First-principles data

We ran GGA-PBEsol on C migration along the Σ5 (310)[001] symmetric tilt grain boundary in fcc Au (remark: the same calculation in r2SCAN missed its lab check) and found that its energy of substitutional C relative to the lowest-energy C configuration there is 0.17 eV and its excess energy of C on an interstitial site over the most favorable C configuration there is 0.00 eV.
We ran r²SCAN on C migration along the Σ5 (310)[001] symmetric tilt grain boundary in fcc Cu (remark: this method missed its lab check) and found that its energy of substitutional C relative to the lowest-energy C configuration there is 0.88 eV and its excess energy of C on an interstitial site over the most favorable C configuration there is 0.00 eV.
When C diffusion along the coincidence interface of Mo(110) with N-terminated wurtzite AlN(000-1) (matched at 6:5 surface cells, rotated by 19.5°, AlN strained by 1.4% and -0.6%) is calculated with GGA-PBEsol (remark: the same calculation in r2SCAN missed its lab check; an idealized interface), the energy of substitutional C relative to the lowest-energy C configuration there is 0.00 eV.